DFT results

## Br5 Ta1 [#62]
rev-vdW-DF2 results
shortest Br-Ta interatomic distance: 2.431 Å